Computed values

compound	space group	method	remark	ΔH_f [eV per atom]	experiment
RuCuAl	Cmcm	DFT-LDA	-	-0.15	-
RbAg2RhF6	R-3	SCAN+rVV10	doubtful: it includes the strain energy of another functional's geometry	-1.83	-
Ge2S3	C2/m	SCAN	doubtful: it includes the strain energy of another functional's geometry	-0.24	-
CdF2	Pnma	r2SCAN meta-GGA	-	-2.47	CdF2 (Fm-3m): formation enthalpy -700.4 kJ/mol, or -2.42 eV/atom (298 K, fluorine bomb calorimetry)
Cr3Si-type Ta3Si	-	r2SCAN meta-GGA	-	-0.30	Ta3Si (P42/n): formation enthalpy -37 kcal/mol (298 K)
Ga5As4P	Imm2	optB86b-vdW	doubtful: it includes the strain energy of another functional's geometry	-0.33	-
Sc3Cu2Sn3	P-62m	AM05	-	-0.50	-
AlYO3	P2_1/m	HSE06 hybrid DFT	-	-2.92	AlYO3 (perovskite, Pnma): formation enthalpy -1813.4 kJ/mol (298 K)
ZrAlGa2	P4/mmm	SevenNet-l3i5 (machine-learned potential)	-	-0.50	-
Rb2ScGaBr6	R-3	vdW-DF3-opt1	-	-1.81	-
K3SbSe3	R3m	r2SCAN meta-GGA	-	-1.08	-
Sc8CoIr	P-1	r2SCAN+rVV10	-	-0.29	-